(101) surface of rutile (P42/mnm) GeO2, bare surface, lowest-energy termination identified by r2SCAN+rVV10 (remark: not checked against measurements) -> surface free energy 2.06 J/m2
(11-20) surface of α (corundum, R-3c) Ga2O3, bare surface, lowest-energy termination identified by r2SCAN+rVV10 (remark: not checked against measurements) -> surface free energy 1.91 J/m2